Computed values

## hydrogenated silicon nitride glass (SiN:H, H atomic fraction 20%) represented by Si44N62H26, reaction Si-H + CH3OH → Si-OCH3 + H2 of one molecule with one Si-H bond, at one Si–H bond of length 1.48 Å chosen for a low saddle-point energy, with nearest neighbours 1 H and 3 N for the attacked atom and 1 Si for the leaving atom
rev-vdW-DF2 on r2SCAN+rVV10 geometries results
remark: barely checked against measurements; the glass is a bond-switching model; probably about 0.2 eV too low, to judge by coupled cluster on molecules
ΔE‡ (relative to the separated gas molecule and glass): 0.68 eV
E_act with respect to the molecule's most favorable state next to the bond: 1.53 eV

## RuH2(PF3)2* on mixed Ru/Si-terminated RuSi(110) (CsCl structure)
r2SCAN+rVV10//rev-vdW-DF2 results
remark: the same calculation in rev-vdW-DF2 missed its lab check
formation energy taking Ru(s), HF(g), PH3(g) and H2(g) as the reference states: -6.18 eV

## 4H-SiC (P63mc), Ti on Si's site next to a vacancy of C, on the hexagonal site of C and the quasi-cubic site of Si, net spin 1 μB at charge +1 and 0 μB at charge 0
r2SCAN + one-dimensional multiphonon theory with HSE06 coupling results
remark: the spin is unsure; a lower electronic state was found; such values missed their lab check badly, and real capture can be far faster
σp(T = 300 K) for direct multiphonon capture of a hole at a defect of charge 0: 4.6e-18 cm²

## Al,Nb-codoped polar orthorhombic HfO2 (Pca2₁) with 6.25% Al and 6.25% Nb on the cation sites, stress-free, Hf28Al2Nb2O64 SQS supercell, one configuration
DFT (r2SCAN) results
⟨ε^S⟩, static relative permittivity: 23.3
static relative permittivity εr along the long axis a at constant strain: 19.4
ε22(0), electronic plus ionic, at fixed strain: 25.6
static relative permittivity εr along the polar c-axis at constant strain: 24.9

## (111) intrinsic stacking fault in a zinc-blende Cd0.25Zn0.75Te random alloy, no segregation
HSE06 on r2SCAN geometries results
remark: the same calculation in r2SCAN missed its lab check
areal fault energy: 15.0 mJ/m²

## clean (110) surface of molybdenum, reaction Ru(tmm)(CO)3 → Ru(tmm)(CO)3* (between the inhibitors; Ru(tmm)(CO)3 = tricarbonyl(trimethylenemethane)ruthenium) at a full inhibitor layer of ethanol (bound by EtOH → C2H5O* + ½ H2; 5.9 per nm²), supercell area of 1.54 nm²
r2SCAN+rVV10 results
remark: not checked against measurements; the inhibitors move aside, over an unknown barrier; the top may be a constrained point on the way into the layer
TS energy relative to separated reactants: 0.76 eV
reaction barrier from the adsorbed state: 1.24 eV

## clean (0001) surface of ruthenium, bis(ethylcyclopentadienyl)ruthenium adsorbed on a full inhibitor layer of hexanethiol (bound by HexSH → C6H13S* + ½ H2; 5.7 per nm²), A = 1.57 nm², P = 10 Pa
transition-state theory on optB88-vdW//r2SCAN+rVV10 results
remark: not checked against measurements; with estimated vibrations
log10 of the equilibrium site occupancy (fraction of sites) by the intact molecule at 250 °C, neglecting reactions: -9.7

## nitrogen substituting for oxygen in amorphous gallium zinc oxide with Ga:Zn = 1:1, on a host O site, original nearest neighbours Ga (1.80 Å), Ga (1.83 Å) and Zn (1.95 Å)
HISS results
remark: a learned potential made the glass; not checked against measurements, and a related check on crystals missed; a single hole may be bound too weakly; one site in one model
effective correlation energy U: 0.90 eV

## β-Si3N4(0001) surface with 6.0 NH2 and 6.0 NH groups per nm², N atom (in BCl2H5HfN3; bonded to 2 H and Hf) of the adsorbed product of the step Hf-N-H* + BCl3 → Hf-N-BCl2* + HCl (earlier: HfCl4 binds at N-H and loses Cl as HCl, then NH3 replaces the grafted group's Cl with NH2, releasing HCl (three times)), adsorption density 0.67 nm⁻²
PBEsol ΔSCF on r2SCAN+rVV10 geometries results
remark: not checked against measurements; the product may have lower forms
EB(N 1s) − EB(N 1s of N bonded to 3 H in gas-phase NH3): -4.60 eV

## PtAl2 (Fm-3m, No. 225), Pt excess of 0.2 at.%
RPBE + transition-state theory with r2SCAN vibrations results
remark: the same calculation in r2SCAN missed its lab check on diffusion in compounds; a lower path may exist
Ea of the net-transport (non-tracer) diffusivity of Al at 300 °C: 2.03 eV
log10 D_Al (cm²/s) at 100 °C, net transport, not tracer: -28.0
log10 D_Al (cm²/s) at 300 °C, net transport, not tracer: -18.4
log10 D_Al (cm²/s) at 400 °C, net transport, not tracer: -15.8

## O-deficient orthorhombic Pca2_1 ZrO2 with uncompensated vacancies on 1.56% of the O sites, mechanically free, Zr32O63 cell, lowest of the unconstrained pathways found for reversing the polarization of 32 formula units
HSE06 on r2SCAN+rVV10 geometries results
remark: not checked against measurements; a path that begins at a vacancy wasn't tried
energy barrier to polarisation reversal, ΔEb: 39.1 meV per formula unit

## wurtzite AlN with 8.33% B on the cation sublattice, (0001) epitaxial film, +2% biaxial strain, alloy modeled by one Al44B4N48 SQS
DFT-PBEsol results
remark: the same calculation in r2SCAN+rVV10 missed its lab check
thickness-extensional coupling factor squared, k_t²: 12.1 %

## oxygen vacancy in amorphous indium–gallium oxide (In:Ga atomic ratio 2:1), electron chemical potential at the CBM, ½O2 as the reservoir
DFT (r2SCAN) results
remark: a learned potential made the glass; not checked against measurements
standard deviation among samples of the formation energy at the energetically most favorable site, charge +2: 0.23 eV
standard deviation among samples of the formation energy at the energetically most favorable site, charge 0: 0.30 eV

## hydroxylated MgO(111), with 13.1 bridging OH per nm², band of the O-H stretch of weakly hydrogen-bonded OH bonded to three Mg (3 modes per cell) at the reacting site after the step O-H* + SiMe3(NMe2) → O-SiMe3* + HNMe2, simulation cell of 0.9 nm²
DFT-PBEsol results
remark: not checked against measurements; the product may have lower forms
infrared intensity per cell for polarization perpendicular to the surface: 96 km/mol

## N/Cu(111) with 1.5 N atoms nm⁻² adsorbed on the originally clean surface, removal of one surface atom as Cu(g), cell area 0.66 nm²
RPBE//r2SCAN+rVV10 results
remark: not checked against measurements; an upper bound
lowest removal energy found among the sites, with any ligands supplied by the surface: 3.71 eV

## HfSi (Pnma, No. 62), nitrogen interstitial defect
DFT (r2SCAN) results
remark: not checked against measurements
E_f − E_f,min for N sites, Hf-rich limit bounded by zero native defect formation energy: 2.45 eV
E_f − E_f,min for N sites, Si-rich limit bounded by zero native defect formation energy: 0.10 eV
formation energy relative to the most stable N site, at the midpoint of the chemical potential range: 0.49 eV

## rhombohedral perovskite LaAlO3, oxygen vacancy defect next to an oxygen vacancy defect, ground-state structure at each charge state q
hybrid DFT (HSE06) results
remark: rough, as the host's stress is far from linear; the supercell may bias an open shell's anisotropy; not checked against measurements
strain derivative of the defect formation energy, dE_f/dε, for biaxial tension in the (001) plane, q = +1, EF at the VBM: 20 meV/%
strain derivative of the defect formation energy for uniaxial stress along [100] (tensile strain positive), charge state +1, EF at the VBM, minimum over defect orientations: -2 meV/%
maximum strain derivative of the defect formation energy over orientations, uniaxial tension along [100], charge state +1, Fermi level at the VBM: 12 meV/%

## conversion of the ring species cyclo[CH2CH2CH2CHCH]* to cyclo[CH2CH2CHCHCH]* with release of H* onto Al/Co-terminated CoAl(110)
r2SCAN+rVV10//rev-vdW-DF2 results
remark: the same calculation in rev-vdW-DF2 missed its lab check; the slab's lower magnetic state isn't used
transition-state energy relative to the adsorbed reactant: 0.50 eV
TS energy vs. gas-phase reactant: -1.15 eV

## (Ga, Nb)-codoped t-ZrO2 (P42/nmc) with dopants on 12.5% and 12.5% of cation sites, respectively, stress-free, Zr24Ga4Nb4O64 SQS supercell, one configuration
hybrid DFT (HSE06) results
remark: not checked against measurements; the tetragonal cell is distorted, and is tetragonal only on average; the cell is held, and may deform if free
⟨ε∞⟩: 4.69

## P in place of one Pd atom 1.9 Å below the Pd(100) surface, P relaxes off the site
rev-vdW-DF2 results
remark: this method missed its lab check on pure metals
energy change on replacing one palladium atom with phosphorus drawn from gaseous PH3 less 3/2 H2, the removed atom going to solid palladium: -1.62 eV
E_segr from a like site at 3.9 Å depth to this site (negative if exothermic): -0.32 eV

## (CH3)3CNH2* dissociation to CH3C(CH2)(CH3)NH2* + H* at the (111) surface of iridium
r2SCAN+rVV10//rev-vdW-DF2 results
remark: the same calculation in rev-vdW-DF2 missed its lab check
transition-state energy relative to the adsorbed reactant: 0.56 eV
TS energy vs. gas-phase reactant: -1.27 eV

## gas-phase reaction TeF2 → TeF + F
a collision-limit estimate on CCSD(T)//PBE0-D3(BJ) results
remark: not checked against measurements; spin-orbit coupling is treated only roughly
upper-limit estimate of log10(k∞ / s⁻¹) at T = 200 °C: -22.6
upper-limit estimate of log10(k∞ / s⁻¹) at T = 300 °C: -15.9
upper-limit estimate of log10(k∞ / s⁻¹) at T = 400 °C: -11.1

## isolated Mg⁰–Re⁰ atom pair, lowest state found, referenced to the free atoms
scalar-relativistic LDA results
remark: not checked against measurements; lacks spin-orbit coupling, which matters here
interaction energy at a separation of 1.5 Å: 13.15 eV
interaction energy at a separation of 1.6 Å: 8.785 eV
interaction energy at a separation of 1.8 Å: 3.780 eV
interaction energy at a separation of 2 Å: 1.466 eV
interaction energy at a separation of 2.2 Å: 0.375 eV
interaction energy at a separation of 2.4 Å: -0.197 eV

## gas-phase reaction Al(CH3CH(CH3)O)(CH3)2 + Si(NH2)4 → Al(CH3CH(CH3)O)(CH3)(NH2) + Si(CH3)(NH2)3, second reactant: a molecular model of an amino group; surface modeled: silicon nitride
PW6B95-D3(BJ)//ωB97X-D3(BJ) results
remark: not checked against measurements; the pair has a much lower bound form, so the molecule may stay on the site instead
298 K reaction enthalpy: -20.7 kJ mol⁻¹

## aqueous [Sb(C6H4O2)(OH)(H2O)], seesaw, singlet, ligand bound by 2 phenolic O; ligand, in any protonation state: catecholate
B3LYP-D4/C-PCM with 12 explicit outer waters results
mean bond length from Sb to the ligand's phenolic O: 2.091 Å
mean Sb–O(hydroxido) bond length: 2.022 Å
average Sb–Ow bond distance: 2.423 Å
number of hydrogen bonds donated to outer-sphere water molecules: 3
hydrogen-bond number NHB (donor: outer waters, acceptor: solute): 5

## transformation of CH3C(O)OOH plus SiF3(GeH3) into CH3COOH plus SiF3(OGeH3) under aqueous conditions, purely implicit solvation in pure water, undissociated molecules at 1 M
r2SCAN-D4/SMD//B3LYP-D4 results
remark: checked against only a few measurements
ΔrG(25 °C): -455.8 kJ mol⁻¹

## InGaZnO4 (P2/m, No. 10), zinc vacancy defect next to a hydrogen interstitial defect, cation-ordered cell, M = 1 μB at charge 0, M = 0 μB at charge -1
hybrid DFT (HSE06) results
remark: one charge is never the lowest (negative U)
acceptor ionization energy (0/1-): 0.76 eV
transition level ε(0/1-) measured down from the CBM: 2.26 eV

## Si, substitutional indium atom next to a silicon self-interstitial, charge 0, spin 1/2, about Cs symmetry, nucleus: Si with 4 Si at 2.36 to 2.37 Å, 4.72 Å from the atom with the most spin
r2SCAN on HSE06 geometries results
remark: probably depends on the cell's size
Voronoi atomic spin population ρ: 0.025 electrons

## fluorinated α-Al2O3(0001), with 10.2 F per nm², reaction AlH* + F* + SiH4(g) → AlH2* + SiH3F(g) at a top Al atom (originally bonded to 3 F and 3 O), in a rebuilt form of the surface, 1.37 nm² cell
ωB97M-V//r2SCAN+rVV10 results
remark: not checked against measurements; a state may be metastable; the starting site has a lower form; the surface has many rebuilt forms, and lower ones may exist
reaction energy of the ligand uptake step: 1.65 eV

## an O vacancy in amorphous In-Zn oxide (In:Zn = 1:1), 162-atom sample no. 5
HSE06 (relaxed in HSE06) + transition-state theory with r2SCAN prefactors results
remark: a learned potential made the glass; not checked against measurements; the highest saddle's energy is only estimated; corrected for the glass's own relaxation
activation energy of the defect's diffusivity at charge +2, 100 to 400 °C: 1.11 eV
log₁₀(D₀ / cm² s⁻¹) for charge state +2, 100–400 °C: -2.7

## W (Pm-3n, No. 223), Ru impurity
DFT (r2SCAN) results
remark: this method missed its lab check on differences between solutes
activation energy for vacancy-mediated diffusion at equilibrium, referenced to the most stable site: 6.78 eV

## solid Cu(tfac)2, molecular crystal in the P-1 structure, primitive cell of 1 formula unit
rev-vdW-DF2 results
average copper–oxygen bond length: 1.935 Å
shortest intermolecular fluorine–hydrogen contact distance: 2.40 Å
shortest intermolecular oxygen–hydrogen contact distance: 2.48 Å
shortest intermolecular fluorine–carbon contact distance: 3.13 Å
shortest intermolecular copper–carbon contact distance: 3.22 Å